Simulation summary

Task: estimate the r2SCAN+rVV10 shifted to the HSE06 gap result for C$_{15}$H$_{19}$NO$_5$ (P$\bar{1}$).
Answer: onset of direct absorption at 1 per μm 3.64 eV, calculated onset above band gap 0.01 eV, onset of direct absorption at 10 per μm 4.01 eV, direct absorption at 589 nm 0.00 per μm and efficiency of an ideal solar cell 0.5 μm thick by direct absorption 0.5 %

Task: estimate the r2SCAN+U result for MnFe3V2(PO4)6 (P1).
Answer: effective density of valence states at 300 K 7.2e+20 per cm³, distance to the next valence band of its spin 0.21 eV and distance to the valence top of the other spin 0.26 eV

Q: What does r²SCAN give for Sr4RhAg2 (C2/m)?
A: The resistivity times mean free path along worst axis is 33.2 ×10⁻¹⁶ Ω m².

Q: What does r²SCAN give for LaScPt$_2$ (R$\bar{3}$m)?
A: The states at Fermi level with spin-orbit coupling is 0.53 per eV per atom and the cohesive energy with spin-orbit coupling is 5.72 eV/atom.